DFT results

We ran r2SCAN on HSE06 geometries on phosphorus incorporated on the aluminum sublattice (P_Al) in aluminum nitride AlN (charge -1, spin 1/2, about Cs symmetry, nucleus: Al with 4 N at 1.87 to 1.90 Å, 6.63 Å from the atom with the most spin, mean of 2 alike) (remark: this charge is never the stable one) and found that its e²qQ/h of ²⁷Al is 1.99 MHz and its Voronoi spin population of the atom is 0.002 electrons.